{"formula": "GeSSe", "case": "two-dimensional (2D) nanosheet, in-plane εxx = εyy = -1%", "xc": "PBE+D3(BJ)", "strain energy [meV atom⁻¹]": 2.548, "average in-plane stress σ2D (+ tensile, − compressive) [N/m]": -0.981}
{"formula": "IrCo2Ni", "sg": "Pmmm", "xc": "PBEsol", "remark": "not the ground state", "magnetization M [Bohr magnetons per atom]": 1.0}
{"formula": "IrCoAl₂", "sg": "No. 225", "case": "-1% [111] uniaxial strain", "xc": "PBE", "density of states within about 0.2 eV of the Fermi energy [states/eV per atom]": 0.386, "Fermi-surface average of vF [10⁵ m/s]": 3.590}
{"formula": "Hf₃Ru₂CoAs₃", "sg": "No. 38", "xc": "PBE", "longest Ru–X distance (X = first-shell neighbor) [Å]": 3.055}